DFT results

When the (131) face of hafnium digermanide (HfGe₂) [Cmcm] is calculated with DFT (r2SCAN) (remark: on (131), next to Ge and Hf), the r2SCAN E_act for surface dissociation of H₂ (gas-phase initial state) is 0.09 eV, the H₂ dissociation barrier relative to the adsorbed molecule at the r2SCAN level is 0.53 eV, the energy of the H₂ dissociation transition state with the r2SCAN functional is 0.09 eV and the DFT-r2SCAN energy of side-by-side H₂ dissociation products is -0.20 eV. We ran DFT (r2SCAN) on the (0001) C₂Hg₂NTi₄ surface [P-3m1] (remark: on (0001), next to Hg) and found that its r2SCAN E_act for surface dissociation of H₂ (gas-phase initial state) is 1.14 eV, its energy of the H₂ dissociation transition state with the r2SCAN functional is 1.14 eV and its DFT-r2SCAN energy of side-by-side H₂ dissociation products is 0.65 eV. We ran DFT (r2SCAN) on the (010) Ca₅O₂₄Tc₆ surface [C2] (remark: on the first side of (010), next to Ca and O) and found that its r2SCAN E_act for surface dissociation of H₂ (gas-phase initial state) is 1.24 eV, its H₂ dissociation barrier relative to the adsorbed molecule at the r2SCAN level is 1.33 eV and its energy of the H₂ dissociation transition state with the r2SCAN functional is 1.24 eV. When the (001) surface of Zr2MoCN [P4/nmm] is calculated with DFT (r2SCAN) (remark: on (001), next to N and Zr), the r2SCAN E_act for surface dissociation of H₂ (gas-phase initial state) is 0.63 eV, the H₂ dissociation barrier relative to the adsorbed molecule at the r2SCAN level is 0.74 eV, the energy of the H₂ dissociation transition state with the r2SCAN functional is 0.63 eV and the DFT-r2SCAN energy of side-by-side H₂ dissociation products is 0.54 eV. When the (001) Cu₄GeNi surface [P2₁/m] is calculated with DFT (r2SCAN) (remark: on (001), with the saddle 0.06 eV below the gas), the r2SCAN E_act for surface dissociation of H₂ (gas-phase initial state) is 0 eV. When the (110) GaGeNb surface [Fdd2] is calculated with DFT (r2SCAN) (remark: on (110), with the saddle 0.21 eV below the gas), the r2SCAN E_act for surface dissociation of H₂ (gas-phase initial state) is 0 eV. When the (101) CdCu₂Mg₃Rh₂Sb₄ surface [Pm] is calculated with DFT (r2SCAN) (remark: on the Sb side of (101), nearest to Rh), the r2SCAN E_act for surface dissociation of H₂ (gas-phase initial state) is 0.26 eV. We ran DFT (r2SCAN) on the (10-11) surface of KW3Te3 [R-3] (remark: on (10−11), with the saddle 0.11 eV below the gas) and found that its r2SCAN E_act for surface dissociation of H₂ (gas-phase initial state) is 0 eV. When the (0001) C₁₂Si₂Sr₃ surface [P-6m2] is calculated with DFT (r2SCAN) (remark: on the Sr side of (0001), nearest to Sr), the r2SCAN E_act for surface dissociation of H₂ (gas-phase initial state) is 0.23 eV and the energy of the H₂ dissociation transition state with the r2SCAN functional is 0.23 eV. When the (0001) PdRh₇TeZn₆ surface [P3m1] is calculated with DFT (r2SCAN) (remark: on the second side of (0001), with the saddle 0.74 eV below the gas), the r2SCAN E_act for surface dissociation of H₂ (gas-phase initial state) is 0 eV. We ran DFT (r2SCAN) on the (10-10) surface of wurtzite HgS [P63mc] (remark: on (10−10), nearest to Hg and S) and found that its r2SCAN E_act for surface dissociation of H₂ (gas-phase initial state) is 1.05 eV and its energy of the H₂ dissociation transition state with the r2SCAN functional is 1.05 eV. When the (10-17) B₂Mg₃O₂ surface [R-3m] is calculated with DFT (r2SCAN) (remark: on (10−17), with the saddle 0.19 eV below the gas), the r2SCAN E_act for surface dissociation of H₂ (gas-phase initial state) is 0 eV.